Calculated properties

zinc blende gallium arsenide, vacancy–O complex (v_Ga–O_As), charge -1, spin 1/2, about Cs symmetry, nucleus: As with 4 Ga at 2.45 to 2.47 Å, 4.16 Å from the atom with the most spin, mean of 2 alike, the higher in isotropic coupling's size of 2 such / HSE06 hybrid DFT (remark: the isotropic part lacks core polarization; in a test radical the isotropic part was over 25% off the all-electron value) / isotropic hyperfine coupling to arsenic-75 9.60 MHz / axial hyperfine interaction parameter b for ⁷⁵As (where A∥ = a + 2b) 9.93 MHz